At the PBE0-D3(BJ)//ωB97X-D3(BJ) level, the gas-phase dissociative electron attachment e⁻ + GeCl2(NEt2) → GeCl(NEt2) + Cl⁻ (remark: not checked against measurements) shows a thermodynamic threshold (T = 0 K) of -1.41 eV. According to rev-vdW-DF2, an adlayer of MoCp on Mo(321) (A = 1.11 nm²) has a WF at 3.6 per nm² of 3.51 eV, a q_Bader per adsorbate (average, 3.6 nm⁻²) of -0.39 e, a WF at 4.5 per nm² of 3.67 eV, a q_Bader per adsorbate (average, 4.5 nm⁻²) of -0.40 e, a WF at 6.3 per nm² of 3.85 eV and a q_Bader per adsorbate (average, 6.3 nm⁻²) of -0.26 e.